| compound | symmetry | system | method | remark | result |
|---|---|---|---|---|---|
| Ta5Ti5W2 | C2/m, monoclinic | scandium incorporated on the tantalum sublattice (site 1 of 3), on 1 of 15 sublattice sites | DFT (r2SCAN) | - | a 13.80 Å; b-axis lattice constant 4.597 Å; c 7.965 Å; mean dopant–neighbour distance over the 8 closest atoms 2.898 Å; relative variation of the volume per atom 0.677 % |
| Ca6O8Pt | Fm-3m, cubic | nitrogen incorporated on the oxygen sublattice (6-fold site), on 1 of 32 sublattice sites | DD-r²SCANH | doubtful | calculated max. energy gap near EF 3.155 eV; calculated electronic gap between occupied and empty levels 3.155 eV |
| In4NP3 | Pmm2 | neutral N vacancy, 32-atom cell | DFT (r2SCAN) | - | mean outward relaxation of the nearest neighbours around the defect 0.020 Å; largest displacement magnitude among host-lattice atoms 0.249 Å |
| ZrMo2VS8 | Pmm2 | - | DFT-LDA | - | density of electronic states g(E) within roughly 0.4 eV on either side of the Fermi level 0.560 states/eV per atom |
| (110) Heusler GaRu2V surface | - | 8.4 Å slab | optB88-vdW | - | electron work function 4.90 eV |
| Cs2Te3 | Immm | (100) surface, 8.8 Å film | LAK | - | VBM depth below vacuum 3.48 eV |
| MnPd3 | P63/mmc, hexagonal | neutral interstitial oxygen atom, 24 atoms per supercell | DFT (PBEsol) | - | density of electronic states g(E) within roughly 0.4 eV on either side of the Fermi level 0.955 states/eV per atom; near-EF spin polarization 16.94 %; total spin magnetic moment of the cell 26.46 μ_B; maximum local spin moment 3.893 μ_B |
| (100) Ge2Mg3 surface | P43212, tetragonal | 10.6 Å slab | DFT (PBEsol) | - | surface energy γ 0.71 J/m^2 |
| (110) cobalt pyrophosphate surface | C2/m, monoclinic | 5.0 Å slab | HSE12 | - | conduction band minimum below the vacuum level 2.98 eV |
| YAg | Pm-3m | neutral Y-on-Ag antisite, 32-atom cell, Ag-rich | DFT (PBEsol) | - | energy of formation 2.54 eV |
| Ge2SSn2Te3 | Cm, monoclinic | - | revPBE0 | doubtful | absorption edge at α = 10 μm⁻¹ 1.386 eV; spectral reflectance at 589 nm 66.08 %; refractive index n (λ = 589 nm) 8.364; extinction coefficient k at 589 nm 3.307; refractive index n (λ = 193 nm) 1.197; extinction coefficient k at 193 nm 2.124 |
| gadolinium aluminate | Imma, orthorhombic | neutral gadolinium vacancy defect, pure-element reservoirs, 40-atom supercell | DFT (r2SCAN) | doubtful | energy of formation 13.22 eV |
| As2Ca3P | P-62m, hexagonal | neutral calcium vacancy defect (site 2 of 2), pure-element reservoirs, 36-atom supercell | DFT (r2SCAN) | - | energy of formation 4.34 eV |
| FeNi2Pt | P4/mmm, tetragonal | aluminum incorporated on the nickel sublattice, on 1 of 16 sublattice sites | DFT (r2SCAN) | - | density of electronic states g(E) within roughly 0.4 eV on either side of the Fermi level 0.634 states/eV per atom; near-EF spin polarization -61.44 %; total spin magnetic moment of the cell 40.01 μ_B; maximum local spin moment 3.296 μ_B |
| (11-20) Hf2N4TiV surface | R-3m, rhombohedral | 6.2 Å slab | DFT (PBEsol) | - | avg. NN distance rNN 2.026 Å; slab thickness between the outermost nuclei 4.546 Å; minimum nearest-neighbour distance 1.922 Å |
| CdClF2Tl | P4mm, tetragonal | bromine incorporated on the chlorine sublattice, doped with 16.7% bromine | rVV10 | - | calculated max. energy gap near EF 2.019 eV; calculated electronic gap between occupied and empty levels 2.019 eV |